Simulation summary

With PBEsol ΔSCF on r2SCAN+rVV10 geometries, we obtain for a Cl atom (in ClGa; bonded to Ga) of reacted GaCl3 (split into ClGa (on Rh) and 2 × Cl (on Rh)) on clean Rh(111) (θ = 1.01 nm⁻²) (remark: its lab check passed, but had no case like this; other products may be lower; a charge-transfer final state, so the main line may lie higher) a core-level Cl 2p3/2 binding energy (from the Fermi level, calibrated to one measured line) of 198.33 eV.